Computed values

Compound, Theory, Remark, eWF [eV]
a-HfO2/OsTa interface, r2SCAN meta-GGA, a learned potential made the glass; this method failed a lab check: effective work function on HfO₂, 3.93
a-HfO2/Au3Sr interface, r2SCAN meta-GGA, a learned potential made the glass; this method failed a lab check: effective work function on HfO₂, 3.53
Ta3Y on amorphous Al2O3, r2SCAN meta-GGA, a learned potential made the glass; this method failed a lab check: effective work function on HfO₂, 3.43
a-HfO2/Ta interface, r2SCAN meta-GGA, a learned potential made the glass; this method failed a lab check: effective work function on HfO₂, 3.74